DFT results

1. F-terminated Si(100)-(2×1) (one F per dimer atom), etch step (*Si)2(*SiF)SiF + HF(g) → (*Si)2SiF2 + *SiHF (HF breaking the Si-Si dimer bond; doped with As; As in place of a subsurface Si, two bonds from the site), 1.18 nm² surface cell: rev-vdW-DF2//r2SCAN+rVV10 (remark: not checked against measurements; a state is metallic, and so sensitive to the k-mesh) pre-reaction adsorption energy (negative = favorable) -0.36 eV
2. H-covered 4H-SiC(000-1) with bilayer steps, apart from the reacting sites, reaction SiHCl3(g) → SiHCl2* + Cl* (dissociative adsorption; SiHCl2 goes to the C atom and Cl to the Si atom) at an atom of a step's edge and the lower terrace's nearest (bare Si and bare C), 2.62 nm² surface cell: HSE06-D3(BJ)//r2SCAN+rVV10 (remark: not checked against measurements) adsorption energy prior to reaction, negative for binding -0.72 eV, energy of reaction, from isolated reactants to product -2.60 eV
3. (110) surface of MgF2, ligand transfer F* + HCl → Cl* + HF, which hands Cl to a top Mg atom (originally bonded to 5 F), 1.58 nm² surface cell: HSE06-D3(BJ)//r2SCAN+rVV10 (remark: not checked against measurements) pre-reaction adsorption energy, negative for a bound state -0.84 eV
4. amorphous SiO2 with 4.1 F/nm², ligand transfer F* + AlCl(CH3)2 → CH3* + AlFCl(CH3), which hands CH3 to a top Si atom (originally bonded to 3 O and 1 F), 1.45 nm² surface cell: r2SCAN+rVV10 (remark: not checked against measurements; one patch of a glass that a learned potential made) pre-reaction adsorption energy, negative for a bound state -0.80 eV, net reaction energy including product desorption, relative to the separated reactants -0.54 eV, reaction energy to the adsorbed products, referenced to the separated reactants, excluding desorption -1.34 eV, energy of the desorbed gaseous product relative to its adsorbed state 0.80 eV